Simulation summary

Calculations on Na7Bi2Nb5O21 (R3) with r2SCAN yield a shear modulus of elasticity of 68 GPa and a Young's modulus of 172 GPa.
Calculations on TlZnO₅As (Pnnm) with r2SCAN yield an atomic volume of 15.0 Å3/atom.
Calculations on Sn₄Y₁₈Rb₃Se₁₇ (Cm) with r2SCAN yield a shear modulus of elasticity of 32 GPa and a Young's modulus of 81 GPa.
Calculations on a neutral N-site vacancy in Si₉O₄N₆ (P2₁) with r2SCAN yield a change in net magnetic moment per vacancy of 1 Bohr magnetons.